First-principles data

Au₃AgCa₂Ge₂S₈ [P2] | r2SCAN+rVV10 (remark: doubtful: it includes the strain energy of another functional's geometry) | alloy formation enthalpy from the I222 parent compounds CaAg₂GeS₄ and CaAu₂GeS₄: 7.689 meV atom⁻¹